Calculated properties

Within r²SCAN, a (10-10)-oriented Zr5Si3N surface (P63/mcm) (outermost layer Si, subsurface Zr) is found to have a work function of 4.30 eV.
The (001) surface of Sr3In2Ge (Cmcm) (ending in In over Sr) was studied in r²SCAN, where its surface energy per unit area equals 0.71 J/m2.
Within r2SCAN+rVV10, Mn3CrTe8 (R-3m) is found to have a single-layer total magnetization of 11.59 μB per formula unit, a layer thickness z_max − z_min from atomic coordinates of 3.16 angstrom, a layer strain upon isolation from the bulk of -1.4 %, a bulk interlayer spacing of 6.35 angstrom and a d_min (interlayer, atom to atom) of 3.95 angstrom.
Within r2SCAN with HSE06 band edges, an O_{i} center in celestine (SrSO4) is found to have a number of unpaired electrons in the +2 charge state of 0.00, a number of unpaired electrons in the +1 charge state of 1, a number of unpaired electrons in the 0 charge state of 0.00 and a number of unpaired electrons in the -2 charge state of 0.00.
A Cd_{i} center in CdBe2Se3 (Fdd2) was studied in r2SCAN with HSE06 band edges, where its E(−/2−) - E_VBM equals 3.23 eV and its E_CBM - E(−/2−) equals 0.11 eV.
The (010) surface of BaAg2TiS4 (I222) (ending in 2 S over BaAg2Ti) was studied in r²SCAN, where its direction-averaged surface stress (tensile positive) equals 0.8 N/m.
A F_{O} center in γ-BiB3O6 (4e site, x = 0.23, y = 0.58, z = 0.94, in the growth limit that most favours the defect) was studied in r2SCAN with HSE06 band edges, where its ΔH_f (E_F = E_VBM + E_g/2) equals 0.19 eV.
Within r²SCAN, a (1 1 1)-oriented TiRuRhGa surface (F-43m) (outermost layer Ga, subsurface Ru and, on the other side, outermost layer Rh, subsurface Ti) is found to have an average surface energy of the two slab faces of 3.02 J/m2 and an average isotropic surface stress (positive = tensile) of 2.0 N/m.
A La_{Ba} center in BaMg2Bi2 (P-3m1) (growth conditions giving the lowest defect formation energy) was studied in r2SCAN+rVV10 with HSE06 band edges, where its defect formation energy ΔH_D,q (q = +1, E_F = E_V) equals -0.70 eV and its defect formation energy ΔH_D,q (q = 0, E_F = E_V) equals 0.41 eV.
a (-1 2 1)-oriented Tm2(C2O4)3·6H2O surface (P-1) (outermost layer TmC2O6H5, subsurface CO3H, from the bulk band edges) was studied in HSE (remark: 4f levels left out), where its electron affinity χ equals 3.09 eV.
Within HSE, F on O's site next to S on O's site in monoclinic HfO2 (P21/c) (remark: F_O–S_O(+5) may not be converged; a level of F_O–S_O may be missing) is found to have a binding energy E_b (energy cost of separating the pair) for (F_{O}–S_{O})^5+ from F_{O}^+ + S_{O}^4+ of -0.59 eV.
The (100) surface of AlF3 (Pm-3m) (ending in half a plane of F over AlF2, from the bulk band edges) was studied in HSE, where its valence band maximum below the vacuum level equals 13.27 eV.
Within HSE, Li on Ca's site in BaCaGa4O8 (Imm2) is found to have an E(+/−) - E_VBM of 1.39 eV and an E_CBM - E(+/−) of 3.53 eV.
Within r²SCAN, a (1 1 0)-oriented Zn5Al3 surface (Cmmm) (outermost layer 2 Zn, subsurface ZnAl) is found to have a work function of 4.20 eV.
a (1 1 0)-oriented Cr3Co surface (Pm-3n) (outermost layer half a layer of Cr, subsurface Cr and Co) was studied in r²SCAN, where its average surface energy of the two slab faces equals 2.65 J/m2 and its average isotropic surface stress (positive = tensile) equals -0.5 N/m.
Within DD-RSH-CAM, a Va_{O} center in La2YRhO6 (P21/c) (at (0.15, 0.04, 0.26) on a 4e lattice site) (remark: further charges may be stable) is found to have an E(2+/+) - E_VBM of 1.39 eV, an E_CBM - E(2+/+) of 3.56 eV, an E(+/0) - E_VBM of 2.27 eV and an E_CBM - E(+/0) of 2.67 eV.
Within HSE, Bi2TeSeI2 (Pm) is found to have a calculated band gap of the monolayer of 2.03 eV.
Within r²SCAN, the (101) surface of EuPtAs (I41md) (ending in Eu over Pt) is found to have a work function of 2.94 eV.
Within r²SCAN, a (1 1 0)-oriented LaMgB3O7 surface (Cmme) (outermost layer half a layer of BO, subsurface O, from the bulk band edges) is found to have a valence band maximum below the vacuum level of 8.08 eV.
Within r2SCAN+rVV10, a (0 1 -1)-oriented C26H22Bi2Br6S4 surface (P-1) (outermost layer H, subsurface H and Br) is found to have a calculated band gap at the surface of 2.18 eV.
Within r2SCAN+U, NiSb2O6 (P42/mnm) is found to have a shortest Sb–O distance of 1.98 angstrom and a shortest Ni–O distance of 2.04 angstrom.
A neutral S vacancy in Sc7SiS5 (Cmcm) (site 4a at 0 0 0, S-rich) was studied in r²SCAN, where its defect formation enthalpy ΔH_f equals 4.29 eV.
O on P's site in BaP8 (P-1) (site 2i at 0.1 0.38 0.67) was studied in r2SCAN with HSE06 band edges, where its E(+/−) - E_VBM equals 0.47 eV and its E_CBM - E(+/−) equals 0.97 eV.
Within HSE, Mg_{Zr}–Mg_{Zr} in baddeleyite (ZrO2) (remark: the host may rearrange around Mg_Zr–Mg_Zr(0)) is found to have a binding energy E_b (energy cost of separating the pair) for (Mg_{Zr}–Mg_{Zr})^0 from Mg_{Zr}^0 + Mg_{Zr}^0 of 1.15 eV.